First-principles data

Calculations on polar orthorhombic (Pca21) HfO2 with Sr on 6.25% of the cation sites and compensating vacancies on 3.12% of the O sites (stress-free, one quasi-random Hf30Sr2O62 cell, uniform polarization reversal through the tetragonal structure) with PBEsol (remark: not checked against measurements; the tetragonal structure is distorted) yield a ΔE_sw (switching barrier) of 64.2 meV per formula unit, an energy of the switched state referenced to the as-built state, dopants staying on the same sites of 61.9 meV per formula unit and a half of the polarisation reversal 2P_s along the c-axis of 41.7 μC/cm².